crystal; symmetry; method; mean electron effective mass [electron masses]
NaPbGaF₆; P312, trigonal; r²SCAN; 0.70
Rb₂PO₃; C2/m, monoclinic; r²SCAN; 0.87
CsAgDyCl₅; C2/c, monoclinic; r2SCAN+rVV10; 0.60
NpO₂I; P2₁/m, monoclinic; r2SCAN+rVV10; 5.10
CsRbPdF₆; P3m1, trigonal; r²SCAN; 9.50
Ca2PbMgBr8; P2/m; r2SCAN+rVV10; 0.85
C6H9N3S3; P63/m; r2SCAN+rVV10; 2.10
CsK3Ag2P2; Pm; r2SCAN+rVV10; 0.39
C16H12N8S2; P-1; r2SCAN+rVV10; 12.00
BiMgO₂F; P4mm, tetragonal; r²SCAN; 0.39
C9H6BrClO; P21/c; r2SCAN+rVV10; 2.50
SrCaCl₂F₂; P4/nmm, tetragonal; r²SCAN; 0.62
Ba₂HgS₃; Pnma, orthorhombic; r2SCAN+rVV10; 0.34
K₅AuF₈; I-4, tetragonal; r²SCAN; 8.90
NbSe₂Cl₂; P-1, triclinic; r2SCAN+rVV10; 1.50
BaAcAlS₄; P2₁/m, monoclinic; r2SCAN+rVV10; 0.70
Y₂Pd₂O₅; P4₂/m, tetragonal; r²SCAN; 1.70
Ba₄GeSi; R-3m, rhombohedral; r²SCAN; 0.85
Fr2MnBr6; Fm-3m; r2SCAN+U+rVV10; 1.90
Cd₂SiAs₄; Pnma, orthorhombic; r²SCAN; 0.33
YBiGeO₅; Pbca, orthorhombic; r²SCAN; 0.58
ZnCrAsO₆; P4₂nm, tetragonal; r2SCAN+U; 2.90
C₂₉H₂₀CoN₂O₃P; C2, monoclinic; r2SCAN+rVV10; 17.00
LiCmPo₂; R-3m, rhombohedral; r2SCAN+rVV10; 0.45
Ca₂MnNbO₆; P2₁/c, monoclinic; r2SCAN+U; 0.64
LiIn2S3Br; R-3m; r²SCAN; 0.45
α-PtO2; P-3m1; r2SCAN+rVV10; 0.95
monazite NdPO₄; -; r²SCAN; 1.60
CrSn(SO₄)₂; C2/m, monoclinic; r2SCAN+U; 3.10
RbLiMnSe₂; I-4m2, tetragonal; r2SCAN+rVV10; 1.60
K₂Mg₂AsP; P4mm, tetragonal; r2SCAN+rVV10; 0.22
Bi₂OF₄; C2/c, monoclinic; r²SCAN; 1.20